First-principles data

Y6MgRh2 (Immm, orthorhombic)
functional: DFT-r2SCAN
electrons per atom (filled shells, Y 4d): 2.0
band centre from the Fermi level (filled shells, Y 4d): -1.46 eV
electrons per atom (filled shells, Rh 4d): 8.5
band centre from the Fermi level (filled shells, Rh 4d): -2.62 eV

C14H19NO5S (P21, monoclinic)
functional: r2SCAN+rVV10
electrons per atom (filled shells, C 2p): 2.8
band centre from the valence band top (filled shells, C 2p): -4.38 eV
electrons per atom (filled shells, H 1s): 0.7
band centre from the valence band top (filled shells, H 1s): -4.72 eV
electrons per atom (filled shells, O 2p): 4.6
band centre from the valence band top (filled shells, O 2p): -3.91 eV

MgRh14Ir (P4/mmm, tetragonal)
functional: DFT-r2SCAN
electrons per atom (filled shells, Rh 4d): 8.2
band centre from the Fermi level (filled shells, Rh 4d): -3.03 eV
electrons per atom (filled shells, Ir 5d): 7.8
band centre from the Fermi level (filled shells, Ir 5d): -3.59 eV

TiTa6Sn (Amm2, orthorhombic)
functional: DFT-r2SCAN
electrons per atom (filled shells, Ti 3d): 2.9
band centre from the Fermi level (filled shells, Ti 3d): -1.38 eV
electrons per atom (filled shells, Ta 5d): 4.0
band centre from the Fermi level (filled shells, Ta 5d): -1.90 eV
electrons per atom (filled shells, Sn 5s): 1.3
band centre from the Fermi level (filled shells, Sn 5s): -8.60 eV

pyroxene SrMnGe2O6
functional: r2SCAN+U
electrons per atom (filled shells, Mn 3d): 5.2
band centre from the valence band top (filled shells, Mn 3d): -2.21 eV
electrons per atom (filled shells, Ge 4s): 0.5
band centre from the valence band top (filled shells, Ge 4s): -8.79 eV
electrons per atom (filled shells, Ge 4p): 1.0
band centre from the valence band top (filled shells, Ge 4p): -5.69 eV

La6GeAs3Cl2 (C2/m, monoclinic)
functional: r2SCAN+rVV10
electrons per atom (filled shells, La 5d): 2.0
band centre from the Fermi level (filled shells, La 5d): -2.65 eV
electrons per atom (filled shells, La 4f): 0.2
band centre from the Fermi level (filled shells, La 4f): -2.02 eV
electrons per atom (filled shells, Ge 4s): 1.3
band centre from the Fermi level (filled shells, Ge 4s): -7.80 eV

Bi3SCl7 (P3m1, trigonal)
functional: r2SCAN+rVV10
electrons per atom (filled shells, Bi 6s): 2.0
band centre from the valence band top (filled shells, Bi 6s): -9.01 eV
electrons per atom (filled shells, Bi 6p): 1.9
electrons per atom (filled shells, S 3p): 4.6
band centre from the valence band top (filled shells, S 3p): -1.38 eV
electrons per atom (filled shells, Cl 3p): 5.4

ScMgPdIn (F-43m, cubic)
functional: DFT-r2SCAN
electrons per atom (filled shells, Sc 3d): 2.0
band centre from the Fermi level (filled shells, Sc 3d): -1.72 eV
electrons per atom (filled shells, Pd 4d): 9.3
band centre from the Fermi level (filled shells, Pd 4d): -3.34 eV
electrons per atom (filled shells, In 5s): 1.3
band centre from the Fermi level (filled shells, In 5s): -6.36 eV

La2MgSnN (P4/mmm, tetragonal)
functional: DFT-r2SCAN
electrons per atom (filled shells, La 5d): 2.0
band centre from the Fermi level (filled shells, La 5d): -2.52 eV
electrons per atom (filled shells, La 4f): 0.2
band centre from the Fermi level (filled shells, La 4f): -1.97 eV
electrons per atom (filled shells, Sn 5s): 1.4
band centre from the Fermi level (filled shells, Sn 5s): -7.35 eV

C12H10MnN2O6 (C2/c, monoclinic)
functional: r2SCAN+rVV10
electrons per atom (filled shells, C 2p): 2.4
band centre from the valence band top (filled shells, C 2p): -6.17 eV
electrons per atom (filled shells, O 2p): 4.8
band centre from the valence band top (filled shells, O 2p): -4.83 eV

LaGdO2Br2 (P4mm)
functional: r2SCAN+rVV10
electrons per atom (filled shells, La 5d): 1.2
band centre from the valence band top (filled shells, La 5d): -2.25 eV
electrons per atom (filled shells, La 4f): 0.2
band centre from the valence band top (filled shells, La 4f): -1.27 eV
electrons per atom (filled shells, Gd 5d): 1.2
band centre from the valence band top (filled shells, Gd 5d): -2.16 eV

Ca3Bi2Sb (P63/mcm, hexagonal)
functional: r2SCAN+rVV10
electrons per atom (filled shells, Sb 5p): 4.5
band centre from the Fermi level (filled shells, Sb 5p): -1.84 eV

Ca2B6O11 (P21/c, monoclinic)
functional: DFT-r2SCAN
electrons per atom (filled shells, B 2p): 1.1
band centre from the valence band top (filled shells, B 2p): -5.57 eV
electrons per atom (filled shells, O 2p): 5.0
band centre from the valence band top (filled shells, O 2p): -3.31 eV

RbBa2(N3)5 (P2/c, monoclinic)
functional: DFT-r2SCAN
electrons per atom (filled shells, Rb 4p): 6.0
band centre from the valence band top (filled shells, Rb 4p): -9.75 eV
electrons per atom (filled shells, Ba 5p): 6.0
band centre from the valence band top (filled shells, Ba 5p): -11.31 eV
electrons per atom (filled shells, N 2p): 3.3
band centre from the valence band top (filled shells, N 2p): -4.13 eV

Cs2Zr7CI18 (R-3, rhombohedral)
functional: r2SCAN+rVV10
electrons per atom (filled shells, I 5p): 5.3
band centre from the valence band top (filled shells, I 5p): -3.77 eV

CsU2(PO4)3 (P21/c, monoclinic)
functional: r2SCAN+U
electrons per atom (filled shells, P 3p): 1.0
band centre from the valence band top (filled shells, P 3p): -6.72 eV
electrons per atom (filled shells, O 2p): 4.9
band centre from the valence band top (filled shells, O 2p): -4.40 eV

MnZnGa (Cmcm, orthorhombic)
functional: DFT-r2SCAN
electrons per atom (filled shells, Mn 3d): 5.8
band centre from the Fermi level (filled shells, Mn 3d): -2.80 eV
electrons per atom (filled shells, Zn 3d): 9.9
band centre from the Fermi level (filled shells, Zn 3d): -7.88 eV
electrons per atom (filled shells, Ga 4s): 1.4
band centre from the Fermi level (filled shells, Ga 4s): -6.96 eV

TlTcCl4 (P-1)
functional: r2SCAN+rVV10
electrons per atom (filled shells, Tl 6s): 1.9
band centre from the valence band top (filled shells, Tl 6s): -3.35 eV
electrons per atom (filled shells, Tl 6p): 0.8
electrons per atom (filled shells, Tc 4d): 5.4
band centre from the valence band top (filled shells, Tc 4d): -3.23 eV
electrons per atom (filled shells, Cl 3p): 5.3

UCoGa5 (P4/mmm)
functional: DFT-r2SCAN
electrons per atom (filled shells, Ga 4s): 1.0
band centre from the Fermi level (filled shells, Ga 4s): -6.32 eV
electrons per atom (filled shells, Ga 4p): 1.9
band centre from the Fermi level (filled shells, Ga 4p): -3.38 eV

MoCr (Imma, orthorhombic)
functional: DFT-r2SCAN
electrons per atom (filled shells, Mo 4d): 5.2
band centre from the Fermi level (filled shells, Mo 4d): -2.84 eV
electrons per atom (filled shells, Cr 3d): 5.0
band centre from the Fermi level (filled shells, Cr 3d): -2.32 eV

GdCuAl (P-62m, hexagonal)
functional: DFT-r2SCAN
electrons per atom (filled shells, Al 3p): 2.4
band centre from the Fermi level (filled shells, Al 3p): -2.50 eV

Ti3TaMo8 (Immm, orthorhombic)
functional: DFT-r2SCAN
electrons per atom (filled shells, Ti 3d): 2.8
band centre from the Fermi level (filled shells, Ti 3d): -1.55 eV
electrons per atom (filled shells, Ta 5d): 3.9
band centre from the Fermi level (filled shells, Ta 5d): -2.23 eV
electrons per atom (filled shells, Mo 4d): 5.3
band centre from the Fermi level (filled shells, Mo 4d): -2.16 eV

CsAcSnSe3 (P21/m, monoclinic)
functional: r2SCAN+rVV10
electrons per atom (filled shells, Cs 5p): 6.0
band centre from the valence band top (filled shells, Cs 5p): -8.41 eV
electrons per atom (filled shells, Ac 6d): 1.8
electrons per atom (filled shells, Ac 5f): 0.4
band centre from the valence band top (filled shells, Ac 5f): -2.09 eV
electrons per atom (filled shells, Sn 5s): 1.7

Ba4Au2Bi5 (P2/m, monoclinic)
functional: r2SCAN+rVV10
electrons per atom (filled shells, Bi 6p): 4.0
band centre from the Fermi level (filled shells, Bi 6p): -2.15 eV